{"formula": "vitreous AlN", "case": "reaction Al-N + H2S → Al-SH + H-N of one molecule with one Al-N bond, at one 1.81 Å bond picked for a low transition state and for a low product, with the attacked Al bonded to 4 N, and the leaving N to 4 Al at angles of 86°, 109° and 126° to the bond, in the product", "xc": "r2SCAN+rVV10", "remark": "a learned potential made the glass; other bonds change too; the attacked bond doesn't fully break", "net atomic charge on the attacked Al (Bader) [e]": 2.42, "Bader charge on the leaving N atom [e]": -2.01, "Bader charge of the sulfur from the molecule [e]": -0.88, "Bader charge of the transferred hydrogen [e]": 0.36}